| Compound | Case | Theory | Remark | ¹⁷O A_iso [MHz] | A_dip(¹⁷O) (A∥ = A_iso + 2A_dip) [MHz] |
|---|---|---|---|---|---|
| alpha-quartz SiO2 | Tc-on-Si substitution, charge +2, spin 1/2, about C2 symmetry, nucleus: O with 1 Si at 1.74 Å and 1 Tc at 1.74 Å, 1.74 Å from the atom with the most spin, mean of 2 alike | r²SCAN on HSE06 geometries | in a test radical the isotropic part was over 25% off the all-electron value | -13.6 | -19.7 |